Calculated properties

Au solute at the Σ19 (116)/[1$\bar{1}$0] symmetrical tilt grain boundary of bcc Mo, on the most open Mo site of the GB, 1 solute/0.61 nm² by r²SCAN (remark: this method missed its lab check) -> segregation energy from a substitutional site in bulk Mo (negative if bound) -1.34 eV